First-principles data

| Formula | Case | Theory | Remark | Maximum shear stress along the interlayer sliding path [MPa] | Second-order 2D elastic constant C11 of a single sheet [N/m] | Second-order 2D elastic constant C12 of a single sheet [N/m] |
|---|---|---|---|---|---|---|
| two parallel MoSi2N4 layers sliding from AbBcBbA BcCaCcB to AbBcBbA CaAbAaC registry | biaxially strained by +2%, stacking written from the bottom layer up, anion sites capitalized | r²SCAN+rVV10 | not checked against measurements | 569 | 508.8 | 127.8 |